First-principles data

Task: estimate the RPBE//rev-vdW-DF2 result for the surface step MoF6* + Si* → MoF5* + SiF* on the (110) face of molybdenum (remark: this method puts whole depositions too far uphill; an adsorbed state has a lower form, perhaps behind a barrier).
Answer: reaction energy (each species adsorbed separately) -2.06 eV

Task: estimate the optB88-vdW//rev-vdW-DF2 result for decomposition of surface-bound cyclo[C(C(C)(CH2))CH(O)CHC(C)CHCH] to adsorbed cyclo[C(C(C)(CH2))CH(O)CC(C)CHCH] and adsorbed H over Ru(0001) (remark: not checked against measurements).
Answer: reaction energy (each species adsorbed separately) 0.92 eV

Task: estimate the RPBE//rev-vdW-DF2 result for the elementary reaction Rh(acac)3(ads) → Rh(CH3C(O)CHC(CH2)O)(acac)2(ads) + H(ads) on the Rh(111) surface (acac: acetylacetonate) (remark: this method puts whole depositions too far uphill).
Answer: reaction energy (each species adsorbed separately) 0.23 eV

Task: estimate the optB88-vdW//r2SCAN+rVV10 result for the reaction MoF6 → MoF5* + F* at a full inhibitor layer of butylphosphonic acid (bound by BuPO3H2 + OH* → PC4H10O3* + H2O; 3.4 per nm²) on amorphous SiO2 surface with an OH density of 4.1 nm⁻² (cell footprint 1.45 nm²) (remark: not checked against measurements; one patch of a glass that a learned potential made; the slab has a lower form).
Answer: reaction energy (from the separated reactants to the adsorbed products) 0.18 eV